DFT results

Calculations on the elementary step CCCCC* + * → CCC* + C2* on Ir(211) with r2SCAN+rVV10//rev-vdW-DF2 (remark: the same calculation in rev-vdW-DF2 missed its lab check) yield a transition-state energy relative to the adsorbed reactant of 1.11 eV.